Computed values

## CuAgSr6 (space group P-31c), Pd dopant on an Ag site, substituted fraction x = 1/4
SOGGA results
D(E) averaged from about 0.4 eV below to about 0.4 eV above E_F: 0.909 states/eV per atom

## TiZrS4, Hf dopant on a Zr site in a sheet, substituted fraction x = 1/6
TASK results
ionization energy: 6.6 eV

## Co2PtNi2 (space group C2/m), (001) surface, 4.0 Å film
HSEsol results
remark: doubtful: the run may have ended in a false, metastable or unconverged electronic or spin state
work function: 4.2 eV

## RhTeBr (space group P3m1), free-standing 2D crystal, number of layers: 2
GW (G₀W₀@r2SCAN) results
theoretical E_gap: 1.6 eV

## Pd2YMg (space group P4/mmm), Sn dopant on a Mg site, substituted fraction x = 1/8
HSE06 results
D(E) averaged from about 0.4 eV below to about 0.4 eV above E_F: 0.346 states/eV per atom

## BiInSc4O (space group P2_1/m)
HSE06 results
D(E) averaged from about 0.4 eV below to about 0.4 eV above E_F: 0.631 states/eV per atom

## GaIn2BSb4 (space group Pmm2), Pb dopant on an In site, substituted fraction x = 1/8
HSE06 results
D(E) averaged from about 0.4 eV below to about 0.4 eV above E_F: 0.146 states/eV per atom

## Ti4Ga5Sn (space group P4/m)
r2SCAN results
unit-cell parameter a: 6.358 Å
unit-cell edge length c: 4.013 Å
theoretical density: 6.744 g/cm^3
average nearest-neighbor distance: 2.659 Å
shortest nearest-neighbor distance: 2.622 Å